Calculated properties

crystal  symmetry  method  remark  log tracer diffusion coefficient of Ag (or its upper limit) at 600 K in the perfect crystal [log₁₀ of cm²/s]
Ag2BeSnTe4  I-42m  PET-MAD corrected by r²SCAN+rVV10, by classical dynamics  an upper limit  -8.10